## Cs2Te2 (Pbam), Br-on-Te substitution, at the chemical potential limit most favorable to the defect
r2SCAN+rVV10 with HSE06 band edges results
formation energy in the +1 charge state with the Fermi level at the valence band maximum: 0.46 eV
formation energy in the 0 charge state with the Fermi level at the valence band maximum: 0.96 eV
formation energy in the -1 charge state with the Fermi level at the valence band maximum: 1.76 eV

## Cu3AsSe3S (Cm), (110) surface plane, Cu termination above Se and Cu
r2SCAN results
work function: 4.53 eV

## ThSiSe (I4/mmm), (101) surface, ending in half a plane of Si over Se
r2SCAN results
tensile surface stress τ averaged over in-plane directions: 1.5 N/m

## Ca2HfO4 (Pbam), Cl-on-O substitution, on the 4g position, fractional coordinates 0.23, 0.04, 0
r2SCAN with HSE06 band edges results
remark: further charges may be stable
unpaired-spin count for q = +1: 0.00
unpaired-spin count for q = 0: 1